Within HSE06@PBE, In3AlN4 (11-20) [P3m1] (t_film = 5.1 Å) is found to have an electron affinity of 4.53 eV.